Simulation summary

| formula | case | theory | remark | result |
|---|---|---|---|---|
| pristine (110) surface of rutile SnO2 | ordered monolayer of the carboxylic acid C12H25NO2 (R-COOH → RCOO* + H*, R = 11-aminoundecyl, H* on a surface anion), 3.11 molecules per nm², 2 per cell | r²SCAN+rVV10 on rev-vdW-DF2 geometries | not checked against measurements; sensitive to the slab's thickness | reaction energy per molecule (from the uncoated surface and the gas, negative if favourable) -3.54 eV |
| pristine (110) surface of rutile TiO2 | ordered monolayer of the carboxylic acid C13H23F3O2 (R-COOH → RCOO* + H*, R = 12,12,12-trifluorododecyl, H* on a surface anion), 3.92 molecules per nm², 3 per cell | BEEF-vdW on rev-vdW-DF2 geometries | not checked against measurements; sensitive to the slab's thickness; not every molecule is bonded to the surface; protons moved, so the layer isn't quite the equation's product | reaction energy per molecule (from the uncoated surface and the gas, negative if favourable) -1.99 eV |
| bare Ru(10-10) surface | ordered monolayer of the amine C6H7N (R-NH2 → RNH2*, R = phenyl), 4.36 molecules per nm², 2 per cell | optB88-vdW on rev-vdW-DF2 geometries | not checked against measurements | reaction energy per molecule (from the uncoated surface and the gas, negative if favourable) -1.50 eV |
| bare NiAl(110) | ordered monolayer of the alkyne C20H38 (R-C≡CH → RCC* + ½ H2, R = octadecyl), 3.46 molecules per nm², 2 per cell | rev-vdW-DF2 | not checked against measurements | reaction energy per molecule (from the uncoated surface and the gas, negative if favourable) -2.60 eV; reaction energy per area (from the uncoated surface and the gas, negative if favourable) -9.0 eV/nm²; work function of the uncoated surface 4.91 eV |
| bare TiN(100) | ordered monolayer of the carboxylic acid C12H22O2 (R-COOH → RCOO* + ½ H2, R = undec-10-enyl), 4.48 molecules per nm², 2 per cell | rev-vdW-DF2 | not checked against measurements | reaction energy per molecule (from the uncoated surface and the gas, negative if favourable) -3.13 eV; reaction energy per area (from the uncoated surface and the gas, negative if favourable) -14.0 eV/nm²; work function of the uncoated surface 3.19 eV |
| bare Cu(110) surface | ordered monolayer of the thiol C6H6S (R-SH → RS* + ½ H2, R = phenyl), 4.46 molecules per nm², 2 per cell | rev-vdW-DF2 | not checked against measurements; without the metal adatoms that real thiolates bind; a thicker slab binds a little more weakly | reaction energy per molecule (from the uncoated surface and the gas, negative if favourable) -1.69 eV; reaction energy per area (from the uncoated surface and the gas, negative if favourable) -7.5 eV/nm² |
| clean AlN(10-10) surface | ordered monolayer of the amine C8H19N (R-NH2 → RNH2*, R = octyl), 2.59 molecules per nm², 2 per cell | optB88-vdW on rev-vdW-DF2 geometries | not checked against measurements; protons moved, so the layer isn't quite the equation's product | reaction energy per molecule (from the uncoated surface and the gas, negative if favourable) -3.39 eV |
| clean ZrN(100) surface | ordered monolayer of the amine C6H7N (R-NH2 → RNH2*, R = phenyl), 3.82 molecules per nm², 2 per cell | rev-vdW-DF2 | not checked against measurements | reaction energy per molecule (from the uncoated surface and the gas, negative if favourable) -1.21 eV; reaction energy per area (from the uncoated surface and the gas, negative if favourable) -4.6 eV/nm²; work function of the uncoated surface 2.73 eV |
| bare Ir(111) surface | ordered monolayer of the thiol C2H6S (R-SH → RS* + ½ H2, R = ethyl), 3.93 molecules per nm², 1 per cell | optB88-vdW on rev-vdW-DF2 geometries | not checked against measurements; a thicker slab probably binds a little more strongly | reaction energy per molecule (from the uncoated surface and the gas, negative if favourable) -1.81 eV |
| bare Al(111) surface | ordered monolayer of the carboxylic acid C12H24O2 (R-COOH → RCOO* + ½ H2, R = undecyl), 3.63 molecules per nm², 1 per cell | BEEF-vdW on rev-vdW-DF2 geometries | not checked against measurements; a thicker slab binds a little more weakly | reaction energy per molecule (from the uncoated surface and the gas, negative if favourable) -2.40 eV |
| bare CoSi2(111), ending in a Si-Co-Si trilayer | ordered monolayer of the amine C4H11N (R-NH2 → RNH2*, R = butyl), 3.28 molecules per nm², 2 per cell | BEEF-vdW on rev-vdW-DF2 geometries | not checked against measurements; not every molecule is bonded to the surface | reaction energy per molecule (from the uncoated surface and the gas, negative if favourable) -0.89 eV |
| bare W(110) surface | ordered monolayer of C6H6O (R-OH → RO* + ½ H2, R = phenyl), 4.72 molecules per nm², 2 per cell | BEEF-vdW on rev-vdW-DF2 geometries | not checked against measurements; a ring has leant over, and binds through its carbons | reaction energy per molecule (from the uncoated surface and the gas, negative if favourable) -1.38 eV |
| bare La2O3(0001) in its hexagonal polymorph | ordered monolayer of the thiol C18H38S (R-SH → RS* + H*, R = octadecyl, H* on a surface anion), 4.99 molecules per nm², 2 per cell | r²SCAN+rVV10 on rev-vdW-DF2 geometries | not checked against measurements; includes a rearrangement of the surface | reaction energy per molecule (from the uncoated surface and the gas, negative if favourable) -2.28 eV |
| clean RuAl(110) surface | ordered monolayer of the phosphonic acid C12H27O3P (R-PO(OH)2 → RPO3H* + ½ H2, R = dodecyl), 3.99 molecules per nm², 1 per cell | rev-vdW-DF2 | not checked against measurements; r2SCAN+rVV10's magnetism here may be an artefact | reaction energy per molecule (from the uncoated surface and the gas, negative if favourable) -2.81 eV; reaction energy per area (from the uncoated surface and the gas, negative if favourable) -11.2 eV/nm²; work function of the uncoated surface 4.97 eV |
| bare Ag(111) surface | ordered monolayer of the carboxylic acid C12H25NO2 (R-COOH → RCOO* + ½ H2, R = 11-aminoundecyl), 5.56 molecules per nm², 2 per cell | BEEF-vdW on rev-vdW-DF2 geometries | not checked against measurements | reaction energy per molecule (from the uncoated surface and the gas, negative if favourable) -0.61 eV; work function of the uncoated surface 4.65 eV |
| bare tetragonal SrTiO3(001), SrO-ended | ordered monolayer of the amine C12H27N (R-NH2 → RNH2*, R = dodecyl), 3.3 molecules per nm², 1 per cell | r²SCAN+rVV10 on rev-vdW-DF2 geometries | not checked against measurements | reaction energy per molecule (from the uncoated surface and the gas, negative if favourable) -1.75 eV |
| 4H-SiC(0001), with one OH on each top Si atom | ordered monolayer of the aminosilane C6H17NSi (O-H* + R-SiMe2(NMe2) → O-SiMe2R* + HNMe2, R = ethyl), 2.04 molecules per nm², 1 per cell | rev-vdW-DF2 | not checked against measurements; on the hexagonally stacked one of this polytype's two terraces | reaction energy per molecule (from the uncoated surface and the gas, negative if favourable) -0.50 eV; reaction energy per area (from the uncoated surface and the gas, negative if favourable) -1.0 eV/nm² |
| bare Rh(111) surface | ordered monolayer of the amine C12H27N (R-NH2 → RNH2*, R = dodecyl), 4.02 molecules per nm², 1 per cell | BEEF-vdW on rev-vdW-DF2 geometries | not checked against measurements | reaction energy per molecule (from the uncoated surface and the gas, negative if favourable) -1.40 eV; work function of the uncoated surface 5.36 eV |
| bare Ta(110) surface | ordered monolayer of the carboxylic acid C13H26O2 (R-COOH → RCOO* + ½ H2, R = dodecyl), 5.21 molecules per nm², 2 per cell | r²SCAN+rVV10 on rev-vdW-DF2 geometries | not checked against measurements; a carboxylate has bent over, and binds through its carbon too | reaction energy per molecule (from the uncoated surface and the gas, negative if favourable) -4.40 eV |
| bare Pt(111) surface | ordered monolayer of the carboxylic acid C12H24O2 (R-COOH → RCOO* + ½ H2, R = undecyl), 3.75 molecules per nm², 1 per cell | r²SCAN+rVV10 on rev-vdW-DF2 geometries | not checked against measurements | reaction energy per molecule (from the uncoated surface and the gas, negative if favourable) -1.22 eV; work function of the uncoated surface 5.84 eV |
| adsorbate-free α-Al2O3(0001) | ordered monolayer of the phosphonic acid C7H9O3P (R-PO(OH)2 → RPO3H* + H*, R = benzyl, H* on a surface anion), 3.41 molecules per nm², 2 per cell | r²SCAN+rVV10 on rev-vdW-DF2 geometries | not checked against measurements; protons moved, so the layer isn't quite the equation's product; includes a rearrangement of the surface | reaction energy per molecule (from the uncoated surface and the gas, negative if favourable) -4.25 eV |
| bare monoclinic ZrO2(001) | ordered monolayer of the carboxylic acid C5H10O2 (R-COOH → RCOO* + H*, R = butyl, H* on a surface anion), 2.48 molecules per nm², 2 per cell | optB88-vdW on rev-vdW-DF2 geometries | not checked against measurements; the surface may rebuild to a lower form; includes a rearrangement of the surface | reaction energy per molecule (from the uncoated surface and the gas, negative if favourable) -2.91 eV |
| clean GaN(10-10) surface | ordered monolayer of the phosphonic acid C11H25O3P (R-PO(OH)2 → RPO3H* + H*, R = undecyl, H* on a surface anion), 4.06 molecules per nm², 2 per cell | optB88-vdW on rev-vdW-DF2 geometries | not checked against measurements; protons moved, so the layer isn't quite the equation's product | reaction energy per molecule (from the uncoated surface and the gas, negative if favourable) -5.64 eV |
| pristine (10-10) surface of wurtzite ZnO | ordered monolayer of the amine C8H19N (R-NH2 → RNH2*, R = octyl), 3.98 molecules per nm², 2 per cell | BEEF-vdW on rev-vdW-DF2 geometries | not checked against measurements | reaction energy per molecule (from the uncoated surface and the gas, negative if favourable) -1.55 eV |
| bare WC(0001), ending in W | ordered monolayer of the phosphonic acid C4H11O3P (R-PO(OH)2 → RPO3H* + ½ H2, R = butyl), 3.9 molecules per nm², 2 per cell | BEEF-vdW on rev-vdW-DF2 geometries | not checked against measurements | reaction energy per molecule (from the uncoated surface and the gas, negative if favourable) -2.46 eV; work function of the uncoated surface 5.11 eV |
| β-Ga2O3, clean (010) surface | ordered monolayer of the thiol C12H26S (R-SH → RS* + H*, R = dodecyl, H* on a surface anion), 2.91 molecules per nm², 2 per cell | optB88-vdW on rev-vdW-DF2 geometries | not checked against measurements; the uncoated surface has a lower, rebuilt form | reaction energy per molecule (from the uncoated surface and the gas, negative if favourable) -3.62 eV |
| α-quartz SiO2(10-10) with 7.6 vicinal silanols per nm² | ordered monolayer of the silanetriol C12H28O3Si (O-H* + R-Si(OH)3 → O-Si(OH)2R* + H2O, R = dodecyl), 3.82 molecules per nm², 1 per cell | optB88-vdW on rev-vdW-DF2 geometries | not checked against measurements; the silanes aren't cross-linked | reaction energy per molecule (from the uncoated surface and the gas, negative if favourable) -2.08 eV |
| bare Pd(111) | ordered monolayer of the phosphonic acid C10H6F17O3P (R-PO(OH)2 → RPO3H* + ½ H2, R = 1H,1H,2H,2H-perfluorodecyl), 3.05 molecules per nm², 1 per cell | r²SCAN+rVV10 on rev-vdW-DF2 geometries | not checked against measurements; r2SCAN+rVV10's magnetism here may be an artefact | reaction energy per molecule (from the uncoated surface and the gas, negative if favourable) -2.10 eV; work function of the uncoated surface 5.34 eV |